{"compound": "monoclinic HfO2", "system": "N atom occupying an O lattice site complexed with a Sn atom occupying a Hf lattice site, charge +2, spin 1/2, on the O site with 3 Hf at a mean 2.08 Å, about C1 symmetry, nucleus: Sn with 6 O at 2.01 to 2.21 Å, part of the defect, 3.15 Å from the atom with the most spin", "method": "PBEsol on HSE06 geometries", "remark": "the isotropic part lacks core polarization", "¹¹⁹Sn isotropic hyperfine parameter [MHz]": 0.84, "anisotropic part (A∥ − a)/2 of the ¹¹⁹Sn hyperfine interaction [MHz]": -0.82}
{"compound": "clean β-Ga2O3(010) surface", "system": "etch step *OH + *OH → *O + H2O(g) (H2O forming from OH and a neighbouring OH; once the site has reacted with 2 HCl), cell area 1.37 nm²", "method": "r2SCAN+rVV10", "remark": "the surface is metastable, as it has a lower form", "E_HOMO − E_vac of the slab (after the step, any gaseous product desorbed) [eV]": -6.39, "vacuum-referenced energy of the slab's lowest unoccupied state after reaction and desorption of any volatile product [eV]": -4.53, "change in outward dipole moment per cell after the reaction step and removal of any gaseous product, relative to the surface before the step [e Å]": -0.13}
{"compound": "NbSi2", "space_group": "P6222, no. 180", "system": "free-standing [0001] nanowire (d = 0.87 nm), 27 atoms per unit cell, composition Nb9Si18", "method": "PBEsol on rescaled r2SCAN geometries", "remark": "partly reconstructed from the ideal cut; functionals differ widely on its moments", "maximum magnetic moment per atomic site [μB]": 0.00}
{"compound": "bismuth in place of an tantalum atom in amorphous Ta50C25N25", "system": "site average", "method": "PBEsol on r2SCAN geometries", "remark": "not checked against measurements; a learned potential made the glass; only 1 site gave a value; sites were chosen for an easy hop of the host's atom", "migration barrier into a neighboring Ta vacancy [eV]": 0.14}